Q: What does HSE06 hybrid DFT give for a neutral H interstitial in In3Ga4AlAs8 [Amm2] (32-atom cell, from the pure elements) (remark: doubtful: it includes the strain energy of another functional's geometry)?
A: The formation energy E_f is 1.95 eV.

Q: What does r2SCAN meta-GGA give for Te_Se (site 2 of 2) in Ba4BrISe2 [#10] (substituted fraction x = 1/8)?
A: The DOS within ~0.4 eV of E_F is 0.452 states/eV per atom.

Task: estimate the DFT (PBEsol) result for the (100) surface of VSiSb [P4/nmm] (7.0 Å film).
Answer: total magnetic moment per atom 0.24 μB per atom

Task: estimate the r2SCAN+rVV10 result for neutral Cl_Ge in Cl4GeMn [#12] (36-site supercell, all Δμ = 0 relative to the elemental phases).
Answer: formation energy E_f 3.69 eV

Task: estimate the DFT (PBEsol) result for Cd_Fe in cubic perovskite BaFeO3 (substituted fraction x = 1/7) (remark: doubtful: the result may have an error that comes from the set-up or the analysis).
Answer: largest local magnetic moment (spin contribution) 2.656 Bohr magnetons

Q: What does PET-OMat-S (machine-learned potential) give for the (11-20) surface of As2Cu2Y [#164] (t_film = 4.0 Å)?
A: The surface energy is 0.74 J/m2.

Task: estimate the r2SCAN+D3(BJ) result for BrHIY [#186].
Answer: E_form -1.75 eV/atom

Task: estimate the DFT-LDA result for GeMnSe4 [#10].
Answer: DOS within ~0.2 eV of E_F 0.418 states/eV per atom, electron spin polarization in an energy window around E_F -9.22 % and largest local magnetic moment (spin contribution) 2.661 Bohr magnetons

Task: estimate the optB88-vdW result for neutral V_Cr in AsCrPt5 [#123] (28-atom simulation cell).
Answer: DOS within ~0.4 eV of E_F 0.751 states/eV per atom, electron spin polarization in an energy window around E_F 54.28 %, total spin moment per cell 8.097 Bohr magnetons and largest local magnetic moment (spin contribution) 2.705 Bohr magnetons

Q: What does r2SCAN+rVV10 give for neutral V_Ca in Ca2NiZn7 [#115] (30-site supercell, all Δμ = 0 relative to the elemental phases)?
A: The formation energy E_f is 3.25 eV.

Task: estimate the PET-OMat-S (machine-learned potential) result for Hf2Pt2AlSb [I-42d].
Answer: E_form -1.00 eV/atom

Task: estimate the mBEEF result for GaSrZn3 [#107].
Answer: DOS within ~0.4 eV of E_F 0.419 states/eV per atom

Task: estimate the r2SCAN meta-GGA result for a neutral Xe interstitial in Sc2AgSi2 [P4/mbm] (30-atom cell).
Answer: DOS within ~0.4 eV of E_F 0.376 states/eV per atom

Task: estimate the HSE06 hybrid DFT result for Ag2As2CaSr [#164] (remark: doubtful: it includes the strain energy of another functional's geometry).
Answer: E_form -0.87 eV/atom

Task: estimate the EV93 result for a sheet of Te3Zr (remark: doubtful).
Answer: electron work function 4.40 eV

Task: estimate the r2SCAN+D3(BJ) result for S3SeSnZr [#8].
Answer: average volume per atom 24.0 Å3/atom

Q: What does DFT (PBEsol) give for neutral Au_In in Au7CuIn2Sb2 [#12] (24-atom simulation cell)?
A: The mean outward displacement of first-shell atoms from the defect site is -0.002 angstrom and the maximum change in position of a host atom is 0.063 angstrom.

Q: What does DFT (PBEsol) give for Cl4F3HK2V2 [#69]?
A: The DOS within ~0.4 eV of E_F is 0.422 states/eV per atom, the electron spin polarization in an energy window around E_F is 100 %, the largest local magnetic moment (spin contribution) is 1.386 Bohr magnetons and the alloy formation enthalpy from the P4/mmm parent compounds KVF2Cl2 and KVH2Cl2 is -0.739 meV/atom.

Q: What does WC give for WMn2Si [Fm-3m]?
A: The avg. Fermi velocity v_F is 2.225 10⁵ m/s.

Task: estimate the DFT (PBEsol) result for OSSi2Sr6 [#12].
Answer: Debye temperature derived from elastic moduli 245.2 K

Task: estimate the BEEF-vdW result for the (010) surface of In2PSb [#11] (t_film = 11.0 Å).
Answer: electron work function 4.37 eV

Q: What does DFT-LDA give for K_Ba in Ba2NiO4 [#139] (10% K substitution)?
A: The DOS within ~0.4 eV of E_F is 0.944 states/eV per atom, the electron spin polarization in an energy window around E_F is -33.15 %, the total spin moment per cell is 4.803 Bohr magnetons and the largest local magnetic moment (spin contribution) is 0.416 Bohr magnetons.

Task: estimate the r2SCAN meta-GGA result for a neutral Ge vacancy (site 4 of 4) in Ge2Si [C2] (24-atom cell).
Answer: mean outward displacement of first-shell atoms from the defect site 0.192 angstrom and maximum change in position of a host atom 0.759 angstrom

Q: What does SOGGA11 give for Au substituting for Pt in LiLaPtSn [F-43m] (1 in 8)?
A: The calculated largest spacing between adjacent energy levels near the Fermi level is 0.861 eV and the calculated energy separation between the highest filled and lowest empty states is 0.000 eV.